DFT results

Within DFT (r2SCAN), La2Co2Cl (space group P-6m2, hexagonal) is found to have a bulk modulus of 53 GPa.
Within DFT (r2SCAN), ThCr2Si2-type PrNi2As2 is found to have a volume of 17 Å³ per atom.